Computed values

Within HSE06 hybrid DFT, C in place of O in the a-HfO$_{2}$ stack between TiN(001) electrodes, with an added 5.2 O/nm² (interface 1, a-HfO$_{2}$ side, 8.1 Å from the electrode's surface plane, site bonded to 4 Hf, 8.6×10¹³ /cm²) (remark: one site in one model; the defect moves or rebonds away from this site; includes another atom's leaving its site) is found to have a Bader electrons gained by the electrode from the defect of 1.53, a shortest bond distance from the C atom, to a neighboring O of 1.3 angstrom and a Bader effective charge of the C atom (negative = electrons gained) of 1.23 e.